We ran vdW-DF on CaLiN (Pnma) (ε_biax = +1% in the (001) plane) and found that its energy relative to the unstrained cell is 1.298 meV/atom and its mean in-plane stress, positive in tension is 1.381 GPa.

We ran PBEsol on NiCoRu (P3m1) and found that its density is 10.48 g/cm³, its mean distance to the nearest neighbour is 2.482 Å, its lattice constant a is 2.558 Å, its lattice constant c is 6.114 Å and its mean distance from the Ni site to its 12 nearest neighbours is 2.538 Å.